Computed values

Crystal; Symmetry; Method; Result; measured
Al2Ho3; P42/mnm, No. 136; DFT (PBE); "density 7.18 g/cm³; signed distance to the hull of all other phases (positive above) 15 meV/atom; electronic DOS g(EF) 0.96 per eV per atom"; Al2Ho3 (phase not stated): density = 7.232 g/cm³ (X-ray density)
CaO2; Pnnm; r2SCAN meta-GGA; "density 3.22 g/cm³; signed distance to the hull of all other phases (positive above) 70 meV/atom; cohesive energy (E_coh) 4.68 eV/atom"; CaO2 (I4/mmm): density = 3.23 g/cm³
Ca2EuP2; P-3m1, No. 164; r2SCAN meta-GGA; "density 3.53 g/cm³; signed distance to the hull of all other phases (positive above) 6 meV/atom; cohesive energy (E_coh) 3.96 eV/atom"; -
HfScSi; I4/mmm, No. 139; DFT (PBE); "density 6.96 g/cm³; signed distance to the hull of all other phases (positive above) 144 meV/atom; cohesive energy (E_coh) 5.60 eV/atom; electronic DOS g(EF) 1.13 per eV per atom"; -
C2CeNi; Amm2, No. 38; r2SCAN meta-GGA; "density 7.02 g/cm³; signed distance to the hull of all other phases (positive above) -46 meV/atom; cohesive energy (E_coh) 6.30 eV/atom; electronic DOS g(EF) 0.45 per eV per atom"; -
FeLiNi2O4; Cmmm, No. 65; r²SCAN+U; "density 5.56 g/cm³; signed distance to the hull of all other phases (positive above) 12 meV/atom"; -
Mn2NiPdAs2; P4/nmm; r2SCAN meta-GGA; "density 7.70 g/cm³; cohesive energy (E_coh) 3.89 eV/atom; electronic DOS g(EF) 0.322 per eV per atom"; -
Mg2Rh4H11; I4/mmm; r2SCAN meta-GGA; "density 5.16 g/cm³; cohesive energy (E_coh) 3.13 eV/atom; electronic DOS g(EF) 0.23 per eV per atom"; -
Mn2PtBe2; I4/mmm; r²SCAN+rVV10; "density 9.13 g/cm³; signed distance to the hull of all other phases (positive above) 156 meV/atom; cohesive energy (E_coh) 4.48 eV/atom; electronic DOS g(EF) 0.47 per eV per atom"; -
O3ReSr; Imma, No. 74; BEEF-vdW; density 8.29 g/cm³; -
DyCuAs2; P4/nmm; r2SCAN meta-GGA; "density 8.42 g/cm³; signed distance to the hull of all other phases (positive above) -30 meV/atom; electronic DOS g(EF) 0.19 per eV per atom"; -
KO8TaV2; P-3m1, No. 164; r2SCAN meta-GGA; "density 3.83 g/cm³; cohesive energy (E_coh) 6.13 eV/atom"; -
AuNaTe4; P21/c, No. 14; r²SCAN+rVV10; "density 6.52 g/cm³; signed distance to the hull of all other phases (positive above) 91 meV/atom; cohesive energy (E_coh) 2.74 eV/atom"; -
Eu2Si2O7 (europium disilicate); C2/m, No. 12; r2SCAN meta-GGA; "density 5.23 g/cm³; cohesive energy (E_coh) 6.20 eV/atom"; Eu2Si2O7 (type B (triclinic), P-1): density = 5.62 g/cm³ (powder, X-ray density)
NiP4Si3; P-43m, No. 215; DFT (PBE); "density 3.13 g/cm³; signed distance to the hull of all other phases (positive above) 18 meV/atom; cohesive energy (E_coh) 4.29 eV/atom"; -
GeMnY; Pnma, No. 62; r2SCAN meta-GGA; "density 6.00 g/cm³; cohesive energy (E_coh) 4.45 eV/atom; electronic DOS g(EF) 0.86 per eV per atom"; -
LiScRhBi; F-43m; r2SCAN meta-GGA; "density 8.64 g/cm³; signed distance to the hull of all other phases (positive above) 48 meV/atom; cohesive energy (E_coh) 4.04 eV/atom"; -
UB2C; Pmma; r2SCAN meta-GGA; "density 10.20 g/cm³; signed distance to the hull of all other phases (positive above) -6 meV/atom; cohesive energy (E_coh) 6.86 eV/atom; electronic DOS g(EF) 0.43 per eV per atom"; -
Pd3Zn4; P-1, No. 2; r2SCAN meta-GGA; "density 9.85 g/cm³; signed distance to the hull of all other phases (positive above) 18 meV/atom; cohesive energy (E_coh) 3.11 eV/atom; electronic DOS g(EF) 0.25 per eV per atom"; -
Mg2MnO3; I4/mmm, No. 139; r²SCAN+U; "density 4.22 g/cm³; signed distance to the hull of all other phases (positive above) 30 meV/atom"; -
KPtScSn; F-43m, No. 216; r2SCAN meta-GGA; "density 8.02 g/cm³; cohesive energy (E_coh) 3.81 eV/atom"; -
HfTi2S6; P-31m; r²SCAN+D4; "density 4.18 g/cm³; signed distance to the hull of all other phases (positive above) 14 meV/atom"; -
F6PaRb; Fm-3m, No. 225; r2SCAN meta-GGA; "density 3.01 g/cm³; signed distance to the hull of all other phases (positive above) 31 meV/atom; cohesive energy (E_coh) 5.38 eV/atom"; -
IrLi3O4; P-1, No. 2; r2SCAN meta-GGA; "density 6.39 g/cm³; signed distance to the hull of all other phases (positive above) 25 meV/atom; cohesive energy (E_coh) 4.53 eV/atom"; -